Simulation summary

Crystal & Space group & Theory & Result & observed \\
\hline
In2GaP3 & P3m1 & GGA-PBE & G$_{H}$ 35.36 GPa; polycrystalline Young's modulus (Hill) 89.45 GPa; single-crystal elastic constant C11 114.8 GPa; single-crystal elastic constant C12 38.83 GPa; single-crystal elastic constant C13 33.36 GPa & - \\
Co$_{2}$Ni$_{2}$SiGe & P3m1 & PET-OMat-S (machine-learned potential) & G$_{H}$ 44.68 GPa; polycrystalline Young's modulus (Hill) 124.7 GPa; single-crystal elastic constant C11 311.6 GPa; single-crystal elastic constant C12 216.1 GPa; single-crystal elastic constant C13 102.3 GPa; single-crystal elastic constant C33 334.0 GPa & - \\
c-zirconium oxide & - & PET-OMat-S (machine-learned potential) & G$_{H}$ 104.5 GPa; polycrystalline Young's modulus (Hill) 273.1 GPa; single-crystal elastic constant C11 519.0 GPa; single-crystal elastic constant C12 93.87 GPa; single-crystal elastic constant C44 62.14 GPa; isotropic Poisson ratio (VRH) 0.307 & Young's modulus = 200 GPa (cubic, ceramic, 293 K), C11 = 410 GPa (cubic, single crystal), C12 = 110 GPa (cubic, single crystal, Y2O3-stabilised, 4-20 wt% Y2O3), C44 = 60 GPa (cubic, single crystal), Poisson's ratio = 0.31 (cubic, 298 K); ZrO2 (monoclinic, P21/c): shear modulus = 96.5 GPa \\
NbC (niobium(IV) carbide) & P$\bar{6}$m2 & MACE-MPA-0 (machine-learned potential) & G$_{H}$ 81.59 GPa; polycrystalline Young's modulus (Hill) 226.6 GPa; single-crystal elastic constant C11 469.5 GPa; single-crystal elastic constant C12 272.0 GPa; single-crystal elastic constant C13 247.5 GPa; single-crystal elastic constant C33 583.9 GPa & NbC (Fm-3m): Young's modulus = 580 GPa; NbC (cubic, Fm-3m): shear modulus = 200 GPa (293 K) \\